At the r2SCAN+rVV10 on rev-vdW-DF2 geometries level, an ordered monolayer of the alcohol C12H26O (R-OH → RO* + ½ H2, R = dodecyl) on pristine (111) facet of Rh (5.36 molecules per nm², 1 per cell) (remark: this kind of calculation missed its lab check; such changes were mostly too negative) shows a change in work function after coating (Δφ) of -1.58 eV.

At the LAK on r2SCAN geometries level, an In atom (neighbours O at 2.08, 2.08, 2.10, 2.18 and 2.26 Å; nearest metal Ga at 3.13 Å; 5.1 Å from the defect) at an O vacancy holding one H (charge 0; as H on metal; the missing O was bonded to 3 In and 1 Zn; nearest metals In at 1.9 Å, In at 2.4 Å, Zn at 2.5 Å, In at 2.6 Å and Zn at 3.6 Å) in amorphous multicomponent oxide with In, Ga and Zn cations in a mole ratio of 4:2:3 (remark: a learned potential made the glass; it may ionize in a larger cell; this form is never the stable one in HSE06) shows an atomic s spin population ρs in the PAW sphere of 0.004 electrons, a p-electron spin moment of the atom within its PAW sphere of 0.002 electrons and a local d spin magnetization in the PAW sphere of 0.000 electrons.

According to r2SCAN+rVV10, SiH2Cl2 adsorbed on Si(111), with one OH on each top Si atom (coverage 0.87 per nm², intact) (remark: an idealized termination) has an adsorbate net charge from Bader analysis of 0.00 e and a vacuum-level change caused by the adsorbate of 0.43 eV.

According to r2SCAN on a learned potential's geometries, an excess carbon atom in a-Ta75Si25 (mean over cells) (remark: a learned potential made the glass) has a mean hop length along the easiest spanning path of 1.5 Å.

According to DFT-r2SCAN, an O atom (bonded to 1 In, 1 Ga and 2 Zn; 2.78 Å from the defect) at an O vacancy with one H 2.7 Å away (charge -1; as H on metal; the missing O was bonded to 1 In and 3 Zn; the metals nearest to the vacant site are In at 1.4 Å, Zn at 2.2 Å, Zn at 2.4 Å, Zn at 3.0 Å and In at 3.2 Å) in amorphous InGaZnO4 (remark: not checked against measurements; a learned potential made the glass; metals trap two of the electrons, and in HSE06 such forms are almost never as stable as charge +1; includes a lasting rearrangement of the glass; without the cell's charged background, about 0.2 eV higher per unit of positive charge; with the core hole its sign may differ) has a ΔEB(O 1s, initial state) with respect to the pristine-film O average of 0.04 eV and an initial-state O 1s core-level shift (CLS) from the same atom's binding energy in the pristine structure of -0.13 eV.

At the DFT-r2SCAN level, Pca2₁ HfO2 with 6.25% Ba on cation sites, compensated by vacancies on 3.12% of O sites ((111) film at 0% biaxial strain, one quasi-random Hf30Ba2O62 cell, uniform polarization reversal with oxygen crossing the cation planes, through Pbcm) (remark: the same calculation in r2SCAN+rVV10 missed its lab check; real films switch at far lower fields) shows an Ec,int from the path's maximum slope, forward direction of 20.5 MV/cm and an intrinsic coercive field from the maximum slope of the switching path, backward of 17.7 MV/cm.

At the harmonic transition-state theory on rev-vdW-DF2 level, the reaction Ru(EtCp)(dmpd)* → Ru(cyclo[C(CH2CH3)CCHCHCH])(dmpd)* + H* on Ru(10-15) precovered with 5.9 CO per nm² (1.69 nm² cell, dmpd: 2,4-dimethylpentadienyl) (remark: this method missed its lab check on clean surfaces' barriers; the barrier may be too high, as the path starts above the reactants' lowest state; any barrier to entering the layer is left out; may be too fast, as any rise to the separated fragments isn't counted) shows a log10 of the reactive sticking coefficient at 300 °C, neglecting site blocking by the layer of 0.0.

According to RPBE//rev-vdW-DF2, Si-terminated hexagonal MoSi2(10-11) with adsorbed MoBr3 (remark: the same calculation in rev-vdW-DF2 missed its lab check on binding energies; the surface itself rearranges; some starts fell apart, so it may be short-lived) has a Gibbs adsorption energy within the harmonic approximation at 200 °C and 10 Pa of -0.81 eV, a Gibbs adsorption energy within the harmonic approximation at 300 °C and 10 Pa of -0.51 eV and a Gibbs adsorption energy within the harmonic approximation at 400 °C and 10 Pa of -0.21 eV.

At the r2SCAN+rVV10 level, the etch step (*N)SiF3 + HF(g) + HF(g) → *NH + HF(g) + SiF4(g) (HF breaking the last Si-N back bond, with a second HF as the proton's relay; once the site has reacted with 2 HF) on β-phase Si3N4 (0001) surface functionalized with fluorine at 6.0 atoms/nm² and NH at 6.0 groups/nm² (1.50 nm² cell) shows a ZPE correction to the activation energy from the adsorbed state of -0.07 eV, a ΔZPE (separated reactants → TS) of 0.07 eV, a ΔE_ZPE (coadsorption of both molecules, before reaction) of 0.14 eV and a zero-point energy correction to the reaction energy from separated reactants to separated products of 0.09 eV.

At the DFT-r2SCAN level, ZrO2 [P42/nmc] (tetragonal structure, in tension along [110], other stresses relaxed) (remark: not checked against measurements; approximate; only a few wavevectors were tested) shows a σ_true at first loss of stability (elastic instability) of 13.8 GPa and a tensile engineering strain at first instability of 3.3 %.

According to DD-PBE0 on HSE06 geometries, the point defect Ru_{Sn} in cassiterite (SnO2) (charge 0, spin 1, about D2h symmetry, nucleus: Sn with 6 O at 2.06 to 2.07 Å, 3.7 Å from the atom with the most spin, mean of 4 alike) (remark: the isotropic part lacks core polarization) has a Fermi contact term of the ¹¹⁹Sn hyperfine interaction of 14.2 MHz and an A_dip(¹¹⁹Sn) (A∥ = A_iso + 2A_dip) of 0.45 MHz.

At the r2SCAN+rVV10 level, polar orthorhombic (Pca21) Hf0.5Zr0.5O2 with Sn on 6.25% of the cation sites ((001) film at +2% biaxial strain, one quasi-random Hf15Zr15Sn2O64 cell, uniform polarization reversal with the polar and spacer layers swapping roles) (remark: not checked against measurements) shows an energy of the polarization-reversed state with respect to the starting state, for a fixed dopant arrangement of 0.0 meV per formula unit and a half the switched polarization along c of 42.3 μC/cm2.

At the HSE06 on r2SCAN geometries level, a Zn atom (bonded to 3 O at 1.84 to 1.93 Å) in amorphous multicomponent oxide with In, Ga and Zn cations in a mole ratio of 1:3:6 (defect-free, quenched sample 8) (remark: such values missed their lab check; a learned potential made the glass) shows a ⁶⁷Zn NQCC (C_Q) of 53.1 MHz.

According to r2SCAN with HSE06 band edges, interstitial Au in YAG (Y3Al5O12) [Ia-3d] (remark: a lower state may be missing; a further charge may be stable) has a lowest stable net charge of -1 e.

At the rev-vdW-DF2 level, Al_6/SiO2(101) (α-cristobalite, 2.4 OSiMe3 nm⁻², 2.4 OH nm⁻²) (unreacted with the surface) (remark: the same calculation in r2SCAN+rVV10 missed its lab check; may include a change of the surface itself; an atom lies within the surface; rests on an intact structure that is metastable against reacting with the surface; the flat form isn't level) shows an energy of the heaped or upright form relative to the flat-lying form of -0.75 eV.

At the DFT-r2SCAN level, a Zn atom (bonded to 3 O and 1 H; to 4 O without the defect; 1.73 Å from the defect) at an O vacancy holding one H (charge -1; as H on metal; the missing O was bonded to 1 Ga and 3 Zn; nearest metals Ga at 1.8 Å, Zn at 1.9 Å, Zn at 2.5 Å, Zn at 2.9 Å and Zn at 3.3 Å) in amorphous multicomponent oxide with In, Ga and Zn cations in a mole ratio of 2:1:3 (remark: such values missed their lab check; a learned potential made the glass; it may ionize in a larger cell; metals trap two of the electrons, and in HSE06 such forms are almost never as stable as charge +1; the sign means little, as η is near 1) shows a ⁶⁷Zn NQCC (C_Q) of -14.7 MHz and a quadrupole asymmetry parameter η of 1.

According to r2SCAN+rVV10 + transition-state theory with a kT/h prefactor, a Si dangling bond back-bonded to three Si atoms near the HfSiO4/Si(001) interface (0.6 Å into the Si from interface 1, the upper (001) face of Si against HfSiO4, total charge 0, reaction: Si-H + HF → Si-F + H2) (remark: one path at one site in one model; not checked against measurements) has a decadic logarithm of the forward rate constant in 1/s, corrected for zero-point energy, at 125 °C of -2.0, a decadic logarithm of the forward rate constant in 1/s, corrected for zero-point energy, at 400 °C of 4.3, a base-10 logarithm of the reverse rate constant (s⁻¹) including zero-point energy at 125 °C of -6.9 and a base-10 logarithm of the reverse rate constant (s⁻¹) including zero-point energy at 400 °C of 1.4.

At the r2SCAN+rVV10 level, a gain peak (mostly the antisymmetric deformation of CH3 bonded to Al) in the infrared difference spectrum (after less before, reacting groups only, field normal to the surface, 20 cm-1 line width) of the step O-SiMe3* + AlMe3 → O-AlMe2* + SiMe4 (earlier: SiMe3(NMe2) binds at O-H and loses NMe2 as HNMe2) on OH-terminated α-Al2O3(0001) with 15.3 bridging OH nm⁻² (1.4 nm² cell) (remark: such values missed their lab check in r2SCAN+rVV10; the product may have lower forms) shows a band position (harmonic approximation) of 1467 1/cm.

At the RPBE at r2SCAN's lattice level, the (Na_{Zn} + F_{O}) complex in ZnO (charge 0, Cs symmetry, local vibrational mode: the 2nd highest of 2, in a phonon gap) (remark: its lab check passed, but had no case like this) shows a harmonic wavenumber ν̃ of 302 1/cm.

At the r2SCAN ΔSCF on r2SCAN+rVV10 geometries level, a surface N atom (bonded to 5 Ta, and to Si of the adsorbate; 0.6 Å below the adsorbate-free surface's top heavy atom) beside intact adsorbed SiH2(NHtBu)2 on clean cubic TaN(100) in a distorted geometry (coverage 0.65 per nm²) (remark: its lab check passed, but had no case like this; the thin slab distorts; the surface is metastable, as it has a lower form; the slab is probably too thin, so it may be 0.4 eV off) shows a N 1s binding energy (referenced to the Fermi level, calibrated to one measured line) of 398.07 eV, a N 1s chemical shift referenced to the substrate's own N 1s line of -0.35 eV, a N 1s BE shift from the substrate line (initial-state part only) of -0.69 eV and a N 1s XPS shift due to final-state effects, measured from the substrate's own peak of 0.34 eV.

At the r2SCAN+rVV10 level, fluorine occupying one selenium site in a single layer of 2H-WSe2 in vacuum with both in-plane lattice constants expanded by 4% (remark: not checked against measurements) shows an E^f[D^0] with F2 gas and solid Se as reservoirs of -0.34 eV.

According to binary-encounter-Bethe (BEB) theory on Hartree-Fock orbitals with an ωB97M-V threshold, gaseous V(NtBu)I3 (name: (tert-butylimido)triiodovanadium) (remark: not checked against measurements; its ionization threshold is unsure) has a total electron-impact ionization cross section Q_ion(70 eV) of 29.4 Å², a total electron-impact ionization cross section Q_ion(100 eV) of 27.9 Å², a total electron-impact ionization cross section Q_ion(200 eV) of 21.4 Å², a total electron-impact ionization cross section Q_ion(500 eV) of 12.3 Å² and a total electron-impact ionization cross section Q_ion(1000 eV) of 7.37 Å².

At the TASK on r2SCAN geometries level, F-43m InSb containing 2.3×10²⁰ cm⁻³ of Si_Sb defects (1.56% of Sb sites) (periodic array of neutral dopants, at the undoped r2SCAN+rVV10 lattice, no spin-orbit coupling) (remark: the same calculation in HSE06 missed its lab check) shows an increase in the optical absorption threshold energy of 0.271 eV, an optical m* for p-type carriers of 0.355 m₀ and a bare plasma frequency ωp of 0.936 eV.

According to r2SCAN on HSE06 geometries, the (Si_{C} + As_{Si}) complex in 4H-SiC (4H polytype, charge 0, spin 1/2, on the hexagonal site of C and the quasi-cubic site of Si, about Cs symmetry, nucleus: As with 3 C at 1.97 to 1.98 Å and 1 Si at 2.21 Å, part of the defect and with the most spin) (remark: this charge is never the stable one; the isotropic part lacks core polarization; in a test radical the isotropic part was over 25% off the all-electron value) has a ⁷⁵As isotropic hyperfine coupling constant a_iso of 1348 MHz and an axial hyperfine interaction parameter b for ⁷⁵As (where A∥ = a + 2b) of 44.0 MHz.

At the PBE0-D3(BJ) on r2SCAN+rVV10 geometries level, the reaction Ge-Se + HF → Ge-F + H-Se of one molecule with one Ge-Se bond in amorphous-phase GeSe2 (at one 2.4 Å bond picked for a low product, with the attacked Ge bonded to 4 Se, and the leaving Se to 2 Ge at an angle of 79° to the bond) (remark: a learned potential made the glass) shows a calculated Γ-point band gap of the cell before the molecule is introduced of 2.39 eV, a calculated zone-center band gap of the supercell with the intact molecule next to the reaction site of 2.39 eV and a calculated Γ-point electronic gap of the cell in the reaction's final state of 2.39 eV.

According to PBE0-D3(BJ)/SMD//B3LYP-D4, the Si-O bond-breaking step in wet etching of SiO2 (modeled by the Si(OSiH3)F2-OSiH3 cluster) by liquid water (4 further explicit waters, in pure water, associative path) (remark: this method missed its lab check) has a Gibbs free energy of the third intermediate (adduct) relative to the separated reactants at 25 °C of 47.1 kJ/mol, a fourth transition-state free energy with respect to infinitely separated reactants (silicon–oxygen bond cleavage, 25 °C) of 49.6 kJ/mol and a ΔGPC relative to isolated reactants (T = 25 °C) of 30.9 kJ/mol.

According to ωB97M-V/C-PCM//B3LYP-D4, aqueous germanium–germanium bond oxidation in the Ge(GeH3)3–GeH3 cluster model of Ge with ClO⁻ as the oxidant (3 further explicit waters, etchant at 1 mol/L, one-step oxidation) (remark: this method missed its lab check; only the oxidant's O transfer was searched, and its Cl transfer may be much faster; ωB97M-V's barriers for Ge and SiGe are far above those from measured etch rates) has an effective activation Gibbs energy at 25 °C (maximum rise above the lowest preceding minimum, reactants included) of 114.7 kJ/mol and a base-10 logarithm of the per-bond Eyring rate in s⁻¹ at 25 °C and an etchant concentration of 1 mol L⁻¹ of -7.3.

At the DFT-r2SCAN level, an O atom (bonded to 2 In, 1 Ga and 1 Zn; 3.38 Å from the defect) at an O vacancy holding one H (charge -1; as H on metal; the missing O was bonded to 1 In, 1 Ga and 1 Zn; nearest metals Ga at 1.5 Å, In at 1.8 Å, Zn at 2.1 Å, In at 3.6 Å and In at 3.6 Å) in amorphous multicomponent oxide with In, Ga and Zn cations in a mole ratio of 2:1:1 (remark: not checked against measurements; a learned potential made the glass; it may ionize in a larger cell; metals trap two of the electrons, and in HSE06 such forms are almost never as stable as charge +1; without the cell's charged background, about 0.2 eV higher per unit of positive charge; with the core hole its sign may differ) shows a ΔEB(O 1s, initial state) with respect to the pristine-film O average of -0.23 eV and an initial-state O 1s core-level shift (CLS) from the same atom's binding energy in the pristine structure of 0.00 eV.

At the DFT-r2SCAN level, the bound vacancy–hydrogen pair in tetragonal Ta [No. 136] (the lowest of the inequivalent Ta sites, H next to 4 Ta) shows a Bader charge on H of -0.60 e and a H Bader volume of 6.0 Å3.

According to DFT-PBEsol, Ar_Pt at the 60° 1/2⟨110⟩ dislocation in cubic Pt [No. 225] (Burgers vector 1/2⟨110⟩, line along ⟨110⟩, glide plane (111), one defect per 8.3 Å of line) has an Ar nearest-neighbour distance in bulk of 2.78 Å and a q_Löwdin(Ar), bulk of 0.24 e.

According to rev-vdW-DF2, the reaction Co(iPr-amd)2(g) + Si2H6(g) → CoSi2(s) + 2 CH3CH(CH3)NCCH2(g) + 2 CH3CN(g) + C2H4(g) + 6 H2(g) (iPr-amd: N,N'-diisopropylacetamidinate) (remark: this method missed its lab check, putting depositions too far uphill) has a reaction energy (electronic) of 4.31 eV, a free energy of reaction, ΔGr, at 200 °C and a partial pressure of 1 bar for each gas of -3.03 eV, a free energy of reaction, ΔGr, at 300 °C and a partial pressure of 1 bar for each gas of -4.32 eV and a free energy of reaction, ΔGr, at 400 °C and a partial pressure of 1 bar for each gas of -5.61 eV.

According to r2SCAN on HSE06 geometries, the point defect Rh_{Ga} in β-Ga2O3 [No. 12] (charge +1, spin 1/2, on the Ga site with 6 O at a mean 2.00 Å, about Cs symmetry, nucleus: Ga with 6 O at 1.92 to 2.13 Å, 3.12 Å from the atom with the most spin, mean of 2 alike) has a ⁶⁹Ga quadrupole coupling constant of 10.4 MHz and a ∫(ρ↑ − ρ↓) dV over the atom's Voronoi cell of 0.001 electrons.